Computed values

We ran vdW-DF2 on SnTaS2Te2 (space group P3m1) (remark: doubtful: this method may have relaxed the cell to another structure than the given one) and found that its ΔHf is -0.37 eV per atom.

When FeTi2Si2 (space group C2/m) is calculated with r²SCAN, the optical reflectivity at a wavelength of 589 nm is 53.08 %, the refractive index at a wavelength of 589 nm is 3.267, the refractive index at a wavelength of 193 nm is 2.025 and the imaginary part of the refractive index at 193 nm is 2.035.

When ScLaRu2O6 (space group C2/m) is calculated with mBEEF, the near-Fermi-level density of states (DOS, window half-width ≈ 0.2 eV) is 0.502 states/eV per atom.

When HfMnCoPt (space group Pmmm) ((001) biaxial strain, ε = +1%) is calculated with GGA-PBEsol, the computed Eg is 0.00 eV.

We ran HSE on Nb3Ti2Se7Te3 (space group P3m1) and found that its computed Eg is 0.00 eV.

We ran HSE on B1 niobium carbide (+3.38% [110]/[001] shear strain) and found that its computed Eg is 0.00 eV. In experiments on unstrained NbC (NaCl type, Fm-3m), the band gap is 0 eV (a metal, no gap).

When CsMg2Cd2As3 (space group Pmmm) is calculated with GGA-PBEsol, the V/N is 26.6 A^3/atom.

We ran rVV10 on C18H4F4N4S4 (space group P-1) and found that its computed Eg is 1.11 eV.